First-principles data

At the MVS level, monoclinic C2H12In2N2 in P2_1/c, monoclinic (remark: doubtful) shows a hole mass (harmonic mean over directions) of 1.915 m_e.

According to LAK, trigonal SnZnSSe in P3m1, trigonal (+3% biaxial strain in the (0001) plane, other dimensions held) has a hole mass (harmonic mean over directions) of 0.509 m_e.

At the vdW-DF-C09 level, rhombohedral As2SSe2 in R-3m, rhombohedral (+2.4% uniaxial strain along [11-20]) shows a hole mass (harmonic mean over directions) of 0.357 m_e.

At the N12 level, CsKNa2Zn4P4 in I4mm (remark: doubtful) shows a hole mass (harmonic mean over directions) of 0.524 m_e.

According to DFT (PBEsol), ilmenite lithium metaniobate (+1.5% uniaxial strain along [1-100]) (remark: doubtful) has a hole mass (harmonic mean over directions) of 1.732 m_e.

At the DFT (PBEsol) level, tetragonal ordered BaZr0.75Ti0.25O3 in P4/mmm, tetragonal (at 2 GPa) (remark: doubtful) shows a hole mass (harmonic mean over directions) of 1.266 m_e.

According to r2SCAN+rVV10, Li2Si3O7 in Pbcm (-1.6% uniaxial strain along [100]) (remark: doubtful) has a hole mass (harmonic mean over directions) of 5.142 m_e.

According to DFT (PBEsol), monoclinic UCd2O5 in C2/c, monoclinic (+2% biaxial strain in the (001) plane) (remark: doubtful: two programs disagree under PBEsol) has a hole mass (harmonic mean over directions) of 2.060 m_e.

At the vdW-DF2 level, tetragonal strontium molybdate(VI) (at 8 GPa) (remark: doubtful) shows a hole mass (harmonic mean over directions) of 2.433 m_e.

At the hybrid DFT (HSE06) level, ScPO4 in P6222 (remark: doubtful) shows a hole mass (harmonic mean over directions) of 2.455 m_e.

At the mTASK level, B5P2AsSb2 in R3m (R3m order with 12% unlike pairs) shows a hole mass (harmonic mean over directions) of 0.214 m_e.

According to DFT (r2SCAN), rhombohedral Pb3CdTe4 in R-3m, rhombohedral (+2.4% biaxial strain in the (0001) plane) has a hole mass (harmonic mean over directions) of 0.267 m_e, an energy relative to the unstrained cell of 7.284 meV/atom and a mean in-plane stress, positive in tension of 1.445 GPa.

According to DFT (r2SCAN), tetragonal PbHg4S5 in I-4m2, tetragonal has a hole mass (harmonic mean over directions) of 0.215 m_e.

According to DFT (PBEsol), monoclinic Ag4Zn2TiGeS8 in C2, monoclinic has a hole mass (harmonic mean over directions) of 1.211 m_e.

At the DFT (r2SCAN) level, orthorhombic Li2AgTaSe2S2 in Fmm2, orthorhombic shows a hole mass (harmonic mean over directions) of 1.139 m_e.

According to DFT (r2SCAN), tetragonal ordered Zn0.5Cd0.5Te in P-4m2, tetragonal (+1.5% uniaxial strain along [110]) has a hole mass (harmonic mean over directions) of 0.232 m_e, an energy relative to the unstrained cell of 0.737 meV/atom and a uniaxial stress, positive in tension of 0.491 GPa.

According to GLLB-SC, trigonal Zr2TiS6 in P-31c, trigonal has a hole mass (harmonic mean over directions) of 0.782 m_e.

At the DFT (r2SCAN) level, Li2CdTe2 in P21/m (remark: doubtful) shows a hole mass (harmonic mean over directions) of 0.499 m_e.

At the r2SCAN+D3(BJ) level, monoclinic C5H5BO4 in P2_1/c, monoclinic (-1.2% biaxial strain in the (001) plane) shows a hole mass (harmonic mean over directions) of 2.256 m_e.

According to DFT (LDA), tetragonal Mg2AgAlTe4 in I-42m, tetragonal has a hole mass (harmonic mean over directions) of 0.369 m_e.

According to DFT (LDA), triclinic GaB4As3PSb in P1, triclinic (at 12 GPa) has a hole mass (harmonic mean over directions) of 0.239 m_e.

According to r2SCAN+D4, monoclinic C5H12N2S in P2_1/c, monoclinic has a hole mass (harmonic mean over directions) of 3.328 m_e.

At the DFT (r2SCAN) level, SnPbMg2Se2Te2 in P3m1 (-1% biaxial strain in the (0001) plane) shows a hole mass (harmonic mean over directions) of 0.519 m_e, a median energy of the optical transitions of 4.077 eV, an energy relative to the unstrained cell of 1.541 meV/atom and a mean in-plane stress, positive in tension of -0.755 GPa.

At the rVV10 level, triclinic C8H8N18O8 in P-1, triclinic (+2% biaxial strain in the (001) plane, other dimensions held) shows a hole mass (harmonic mean over directions) of 5.329 m_e, an energy relative to the unstrained cell of 1.260 meV/atom and a mean in-plane stress, positive in tension of 0.930 GPa.